* the aqueous cleavage of the Ti-N bond of Ti(NH2)3-NHTi(NH2)3 (a cluster model of a nitrogen-rich nitride of Ti) by H2O2 (keeping its O-O bond), 3 further explicit waters, etchant at 1 mol/L, an alternative to the lowest path found, a path on which the metal first binds the new group: ωB97M-V/SMD//B3LYP-D4 (remark: this method missed its lab check; the metal has fewer neighbors than in many solids, so may react far more easily than its film; the metal may hold too few waters; ωB97M-V's barriers on metals are below measured ones; forms with a further bridge, which can be much lower, were left out) overall free-energy barrier ΔG‡ (25 °C, largest climb from the reactants or any earlier minimum) 46.6 kJ/mol
* polar orthorhombic (Pca21) HfO2 with Y on 6.25% of the cation sites and Nb on 6.25% of the cation sites, stress-free, one quasi-random Hf28Y2Nb2O64 cell: r2SCAN+rVV10 V per cation 33.32 Å^3, average anion off-centring along the polar direction, relative to the fluorite sites 0.285 Å
* Si(100)-(2×1), with one OH and one H on each dimer, and every OH on the same side of the row, reaction O-H* + InMe3 → O-InMe2* + CH4 (first ligand exchange), 1.18 nm² cell: RPBE//r2SCAN+rVV10 (remark: not checked against measurements) reactant adsorption energy (negative if bound) 0.19 eV, reaction energy after byproduct desorption, relative to the separated reactants -1.15 eV, reaction energy ΔEr before product desorption, referenced to the separated reactants -1.11 eV, volatile by-product desorption energy -0.04 eV
* ZrSiO4 (I41/amd), In on Zr's site: DFT-r2SCAN dNN(In–O) at q = 0 2.12 Å, displacement of In from the lattice site in charge state 0 0.11 Å, dNN(In–O) at q = -1 2.16 Å, displacement of In from the lattice site in charge state -1 0.00 Å
* the reaction Rh(acac)(CO)2(g) + 5 O2(g) → Rh(s) + 7 CO2(g) + 7/2 H2(g), acac: acetylacetonate: CCSD(T) with measured sublimation enthalpies heat of reaction at 298 K (ΔH) -21.89 eV
* beta-Ga2O3 (C2/m), Li on Ga's site, on the Ga site with 4 O neighbours at a mean 1.84 Å, net spin 1 μB at charge -1 and 0 μB at charge -2, in a metastable form at charge -2: HISS (remark: the host also self-traps holes; such values missed their lab check) vertical emission energy for radiative hole capture at charge state -2 0.98 eV, E_abs for hole photoemission to the valence band from q = -1 (vertical) 3.99 eV
* [VO₃(OH)]²⁻(aq), tetrahedral, spin multiplicity 1: ωB97M-V/SMD//B3LYP-D4 with no outer waters E_HOMO -9.115 eV, lowest virtual orbital energy εL (possibly a diffuse state) 1.002 eV, continuum solvation free energy ΔG_solv -984.2 kJ/mol, dipole moment (origin at the center of mass) 4.51 D
* bare RuAl(110), C atom (in C2H6N; bonded to 3 H and N, and to Ru of the surface) of reacted Sn(NMe2)4 (split into C6H18N3Sn (on Al and Ru) and C2H6N (on Al and Ru)), coverage 1.00 per nm²: RPBE ΔSCF on r2SCAN+rVV10 geometries (remark: its lab check passed, but had no case like this; other products may be lower) C 1s binding energy (referenced to the Fermi level, calibrated to one measured line) 285.30 eV
* hydroxylated α-cristobalite SiO₂(101) with 4.9 single silanols per nm², etch step (*O)2(*S)SiF + CH3F(g) → (*O)(*S)SiF2 + *OCH3 (CH3F breaking the Si-O back bond; S in place of one of the site's O neighbours), surface area of 1.63 nm² per cell: r2SCAN+rVV10 (remark: not checked against measurements) reaction energy with the separated reactants as the zero of energy 0.31 eV
* gaseous AlFCl⁻, singlet, anion of: chlorofluoroaluminium: ωB97X-D3(BJ) aluminum–fluorine distance 1.724 Å, aluminum–chlorine distance 2.303 Å, Cl–Al–F angle 99 degrees
* Hf-doped wurtzite Al₀.₆₇Sc₀.₃₃N with Hf on 18.8% of cation sites and charge-compensating vacancies on 6.25% of cation sites, stress-free, Al₂₀Sc₁₆Hf₉N₄₈ SQS supercell, one configuration: r2SCAN+rVV10 mean Z*⊥(N), perpendicular to c -2.88 e, mean Z*33 of N (3 ∥ c) -3.37 e
* pair of neutral Co and W atoms in vacuum, in the lowest electronic state located: scalar-relativistic r2SCAN HOMO level at 1.3 Å separation -3.85 eV, HOMO level at 1.4 Å separation -3.89 eV, HOMO level at 1.5 Å separation -3.93 eV, HOMO level at 1.6 Å separation -3.97 eV, HOMO level at 1.8 Å separation -4.02 eV, HOMO level at 2 Å separation -3.77 eV
* amorphous In-Ga-Zn oxide (In:Ga:Zn = 10:1:1), O atom (bonded to 3 In at 2.07 to 2.16 Å), defect-free, quenched sample 2: LAK on r2SCAN geometries (remark: such values missed their lab check; a learned potential made the glass) C_Q (e²qQ/h) of ¹⁷O 4.89 MHz
* an O dangling bond (backed by one Si) near the interface of SiO2 on Si0.5Ge0.5(001) strained to Si, 5.5 Å into the amorphous SiO2 from interface 1: DFT-HSE06 (remark: one site in one model; shallow levels aren't counted; a metastable neutral radical may be missing) charge state stable throughout the band gap of Si₀.₅Ge₀.₅ -1 e
* amorphous InGaZnO4, In atom (with a share of the trapped electrons; neighbours O at 2.15, 2.16, 2.27 and 2.43 Å; nearest metal Zn at 2.94 Å; 1.88 Å from the defect) at an O vacancy (charge 0; the missing O was bonded to 1 In and 2 Zn; nearest metals Zn at 1.9 Å, In at 1.9 Å, Zn at 2.3 Å, Ga at 2.8 Å and Ga at 3.0 Å): DFT-r2SCAN (remark: not checked against measurements; a learned potential made the glass; with the core hole its sign may differ) In 1s binding energy shift without final-state effects, relative to the In average in the defect-free film 0.29 eV, initial-state contribution to the In 1s binding energy shift, referenced to the same atom with no defect present 0.18 eV
* gas-phase dissociative electron attachment e⁻ + ZnEt2(OMe2) → ZnEt(OMe2)⁻ (as loosely held pieces) + C2H5: PBE0-D3(BJ)//ωB97X-D3(BJ) (remark: not checked against measurements) 0 K thermochemical threshold energy 2.01 eV